Simulation summary

MnNiF4 in Cmmm, Ga substituting for Ni, 1 in 4 by PBEsol -> total spin magnetic moment of the cell 15 μ_B, maximum spin magnetic moment on a single atom 4.106 μ_B